Computed values

[r2SCAN with HSE06 band edges] tetragonal perovskite BaTiO3, substitutional cerium on the titanium site (Ce_Ti) (remark: the perfect host is probably unstable at 0 K; not checked against measurements): single stable charge state of the dopant = 0.00 e
[hybrid DFT (HSE06)] ordered Ga0.5Al0.5Sb (P-4m2), substitutional yttrium on the gallium site (Y_Ga), chemically ordered alloy: single stable charge state of the dopant = 0.00 e
[DD-RSH-CAM] ordered Mg0.125Zn0.875Se (F-43m), substitutional tellurium on the selenium site (Te_Se), ordered alloy, 16e Wyckoff site, 4-fold Zn coordination, average bond length 2.47 Å: single stable charge state of the dopant = 0.00 e
[r2SCAN+rVV10 with HSE06 band edges] ZnTe (F-43m), potassium interstitial (K_i) (remark: the carriers may be the host's own; a lower state may be missing; a further charge may be stable): single stable charge state of the dopant = 1 e